Formula, Space group, Functional, Result
NiMn5N5, P4/mmm, PBEsol, ΔE_f -0.30 eV/atom
orthorhombic UBiBaKO7, Ama2, "AMSET without the carriers' screening of phonons (r2SCAN's bands fitted to HSE06's, with spin-orbit coupling)", electron mobility at 900 K (AMSET) 1 cm² V⁻¹ s⁻¹; peak n-type thermoelectric power factor S²σ at 900 K from AMSET 1.2 μW/(cm K²); Seebeck coefficient calculated with AMSET at 900 K and an electron concentration of 10¹⁹ cm⁻³ -425 μV/K; peak n-type ZT at 900 K with an assumed lattice thermal conductivity 0.11; AMSET-calculated n-type mobility at 900 K along the axis with the second-highest mobility 2 cm² V⁻¹ s⁻¹; electron POP scattering rate at 900 K (undoped crystal) 737.1 per ps